Calculated properties

* Pt2CuZn (P4/mmm), (101) surface: r²SCAN workfunction 4.9 eV
* 4H polytype of SiC containing 10^17.8 Al dopant atoms/cm³ after 1500 °C growth in a 10^−1 bar hydrogen ambient with anion share 1 followed by annealing at 1200 °C: HSE06 with charged-cell correction (remark: hydrogen from H2 or its compound with the anion, whichever gives it the lower chemical potential) acceptor ionization energy EA 0.213 eV